First-principles data

With rMS-RPBEl, we obtain for Al2MoW4 (R-3m) (remark: doubtful: it includes the strain energy of another functional's geometry) an excess enthalpy over a mechanical mixture of R-3m Al2W5 and R-3m Al2Mo5 of -27.55 meV atom⁻¹. Calculations on Al2Mo3W2 (R-3m) with DFT (LDA) (remark: doubtful: it includes the strain energy of another functional's geometry) yield an excess enthalpy over a mechanical mixture of R-3m Al2W5 and R-3m Al2Mo5 of -37.08 meV atom⁻¹.